We ran rigid-ion Morse (force field) on SnGe2O6 (P-31m, no. 162) and found that its B0 is 238 GPa.
When Y3GaAlN5 (R3m, no. 160) is calculated with PET-OMat-S (machine-learned potential), the B0 is 119 GPa.